Computed values

| crystal | space group | method | density [g/cm³] | energy above the lowest-energy combination of other phases [meV/atom] | cohesive energy [eV per atom] |
|---|---|---|---|---|---|
| Zn3BeO4 | I-42m | DFT (r2SCAN) | 5.40 | 39 | 4.35 |